Computed values

Calculations on Co₂F₉NiRb₃ in R-3m with PBE+U yield an atomic volume of 16.0 Å^3/atom.
With PBE+D3(BJ), we obtain for GaNbTe₄ in P2/m an electronic density of states near the Fermi level (within about 0.2 eV) of 0.544 states/eV per atom.
With r²SCAN, we obtain for AgAlTi in P3m1 a modulus of rigidity (Hill average) of 44.76 GPa, a modulus of elasticity (Hill average) of 118.1 GPa, a c11 of 186.1 GPa, a c12 of 69.30 GPa, a c13 of 65.16 GPa and a c33 of 206.3 GPa.
Calculations on CdMg₂O₄Zn in P4/mmm ((001) biaxial strain, ε = +3%) with PBEsol (remark: without LO-TO splitting) yield a maximum zone-center phonon frequency (no LO-TO splitting) of 614 cm-1.
With PBEsol, we obtain for Ge₂PdPt₂Si₂V in Pm a net spin moment of 0.14 μ_B/atom.
With PBE, we obtain for O₉Pb₃Ti₂Zr in P4/mmm (remark: doubtful: it includes the strain energy of another functional's geometry) a heat of formation of -2.30 eV per atom.
Calculations on LuGa3 in Pm-3m with PET-OMAD-S (machine-learned potential) yield a K_0 of 71 GPa.
Calculations on RbLaIrO4 in I4mm with BLYP yield an electronic density of states near the Fermi level (within about 0.2 eV) of 0.593 states/eV per atom.
Calculations on HfSeTe in P-6m2 with PBE+D3(BJ) yield a density ρ of 8.070 g cm⁻³, an average nearest-neighbor distance of 2.788 Å, a lattice parameter a of 3.714 Å, a lattice parameter c of 13.26 Å and a mean distance d_avg of the 6 nearest atoms from the Hf site of 2.788 Å.
With LDA, we obtain for wurtzite SiGe in P63mc a calculated smallest direct gap of 0.593 eV.
Calculations on Al₂O₄Zn spinel with LDA yield a heat of formation of -2.98 eV per atom. As measured, it has a formation enthalpy of -2071 kJ/mol (298 K).
With PET-OMat-S (machine-learned potential), we obtain for PtSi₂Ti in Pmma (remark: doubtful: it relaxed to a cell whose proportions differ from the given one's by over 8%) a modulus of rigidity (Hill average) of 19.66 GPa, a modulus of elasticity (Hill average) of 56.56 GPa, a polycrystalline Poisson's ratio ν (Hill average) of 0.438, an aggregate compressional wave velocity V_P of 4.542 km/s, an aggregate shear-wave velocity V_S of 1.506 km/s and a Debye temperature Θ_D from the average sound velocity of 210.1 K.